Simulation summary

Crystal & Symmetry & Method & Remark & Calculated largest energy gap near the Fermi level [eV] \\
\hline
V$_2$SrO$_5$ & P2$_1$/m & HSE06 & doubtful & 3.348 \\